CoNiAg [I4mm] was studied in BEEF-vdW, where its net magnetic moment μ equals 0.78 μB/atom.
EuCa2Zn2 [Cmmm] was studied in HISS, where its net magnetic moment μ equals 1.51 μB/atom.
Within HSEsol, ordered Sc2Hf0.5Zr0.5Co3 [I4/mmm] is found to have a net magnetic moment μ of 0.22 μB/atom.
V3Hg [Pm-3n] was studied in LDA+SOC, where its net magnetic moment μ equals 0.24 μB/atom.
K2MnCl5Br [I4mm] was studied in HSE06, where its net magnetic moment μ equals 0.33 μB/atom.
VSeCl [C2/m] (on the lattice of VSCl) was studied in PBEsol, where its net magnetic moment μ equals 0.11 μB/atom.
FeGaSi [F-43m] (constrained to the FeGaGe lattice) was studied in rSCAN (remark: doubtful: the cells may be in different spin or electronic states, so their differences needn't come from the stated change), where its net magnetic moment μ equals 0.63 μB/atom.
Fe2Co [I4/mmm] was studied in HSE06, where its net magnetic moment μ equals 2.62 μB/atom.
ordered CaMnSn0.75Ge0.25 [I4mm] (constrained to the Sr4Mn4Sn3Ge lattice) was studied in LDA, where its net magnetic moment μ equals 1.17 μB/atom.
ZrVNi2Ge4 [P4mm] was studied in PBEsol, where its net magnetic moment μ equals 0.09 μB/atom.
TaVTi4Ga2 [I4/mmm] was studied in r2SCAN+SOC, where its net magnetic moment μ equals 0.28 μB/atom.
Within HSE12, Ni7Ge [Fm-3m] (+3.6% (001) biaxial strain) is found to have a net magnetic moment μ of 0.80 μB/atom.
Within SCAN+rVV10, MnFeAgAl3 [I4/mmm] (remark: doubtful: the cell isn't fully relaxed) is found to have a net magnetic moment μ of 0.89 μB/atom.
Within LDA, Rh5Co [P4/mmm] (at a pressure of 1.5 GPa) is found to have a net magnetic moment μ of 0.11 μB/atom.
MAX-phase Mn2GaC was studied in r2SCAN+SOC, where its net magnetic moment μ equals 1.22 μB/atom.
Within r2SCAN, FeRh2In [P4/mmm] (-4.5% uniaxial strain along [100], other dimensions held) is found to have a net magnetic moment μ of 1.15 μB/atom.
RbReCl6 [R-3] (-0.5% (10-10) biaxial strain) was studied in PBEsol, where its net magnetic moment μ equals 0.25 μB/atom.
NaCrTiS4 [Cm] (at 5 GPa) was studied in PBEsol, where its net magnetic moment μ equals 0.43 μB/atom.
MgVO3 [Cmcm] (+1.6% (100) biaxial strain) was studied in PBEsol+SOC, where its net magnetic moment μ equals 0.20 μB/atom.
Within rMS-RPBEl, Cu2FeSiS4 [I-42m] (remark: not the ground state) is found to have a net magnetic moment μ of 0.50 μB/atom.
Within B3LYP, defect chalcopyrite MnGa2Se4 is found to have a net magnetic moment μ of 0.71 μB/atom.
AgLaCoAl2 [P4/mmm] (constrained to the MgLaCoAl2 lattice) was studied in HSE06, where its net magnetic moment μ equals 0.28 μB/atom.
Sr2CoZnO2Se2 [P3m1] (uniaxially strained by -1% along [11-20]) was studied in r2SCAN+rVV10 (remark: not the ground state), where its net magnetic moment μ equals 0.38 μB/atom.
Co5Al4Ge [P4/mmm] was studied in r2SCAN+rVV10, where its net magnetic moment μ equals 0.18 μB/atom.
NbAgCo4 [F-43m] was studied in r2SCAN+SOC (remark: doubtful), where its net magnetic moment μ equals 0.90 μB/atom.
ordered MnFeHf0.5Zr0.5Si2 [C222] ([010]–[001] shear strain: +1.8%) was studied in r2SCAN+rVV10, where its net magnetic moment μ equals 0.97 μB/atom.
Within PBEsol, MgPd3Co2 [P-3m1] is found to have a net magnetic moment μ of 0.69 μB/atom.
Ba2OsBiO6 [R-3] (+1.5% uniaxial strain along [1-100], other dimensions held) was studied in r2SCAN (remark: not the ground state), where its net magnetic moment μ equals 0.30 μB/atom.
NiTa2S2O4 [Cm] was studied in r2SCAN, where its net magnetic moment μ equals 0.22 μB/atom.
Within PBEsol, CoRh2Zn [P4/mmm] is found to have a net magnetic moment μ of 0.76 μB/atom.
Fe4Al3 [I4/mmm] (+1.5% uniaxial strain along [001]) was studied in PBEsol, where its net magnetic moment μ equals 1.05 μB/atom.
Within HSE06, CoNi5 [P-62m] (constrained to the CoPd5 lattice) (remark: doubtful: the run may have ended in a false, metastable or unconverged electronic or spin state) is found to have a net magnetic moment μ of 1.19 μB/atom.